Calculated properties

According to r²SCAN+U, CoLiF6 (space group P-1) has a hole effective mass at 3° from the c axis of 4.7 m_0 and a hole effective mass mh* at 21° from the b* axis of 10 m_0.
At the DFT-r2SCAN level, Gd2Ge2O7 (gadolinium pyrogermanate) (space group C2/m) shows an electric field gradient Vzz at Gd of 17.0 ×10²¹ V/m², a η of the EFG at Gd of 0.87, an absolute value of eQV_zz/h at the gadolinium nucleus of 521 MHz, a max. NQR freq. (Gd) of 291 MHz, an electric field gradient Vzz at Ge of 6.21 ×10²¹ V/m² and a η of the EFG at Ge of 0.22.
According to DFT-r2SCAN, ZnCuPdHf (space group F-43m) has a mean Bader atomic volume of hafnium of 13.2 Å^3, a mean Bader atomic volume of palladium of 19.6 Å^3, a mean Bader atomic volume of copper of 15.0 Å^3 and a mean Bader atomic volume of zinc of 13.5 Å^3.
At the r²SCAN+rVV10 level, Pt2IrTe6 (space group P-31m) shows an electric field gradient Vzz at Te of -13.8 ×10²¹ V/m² and a η of the EFG at Te of 0.10.
At the DFT-r2SCAN level, GaPdRuMn (space group F-43m) shows a plasma frequency of 3.29 eV, an RMS Fermi velocity of 3.16 ×10⁵ m/s and an interconnect figure of merit ρλ of 15.8 ×10⁻¹⁶ Ω m².
According to DFT-r2SCAN, AuRuLa2 (space group P2/m) has an electron occupation of the 5d subshell per gold atom of 9.6 and an EF-referenced center of mass of the occupied Au 5d partial DOS of -4.86 eV.
At the DFT-r2SCAN level, AlIrTi2 (space group F-43m) shows a formation enthalpy of -0.78 eV per atom.
According to DFT-r2SCAN, Nb3B4 (space group Immm) has an average interband ε₂ between 800 and 2500 nm of 33.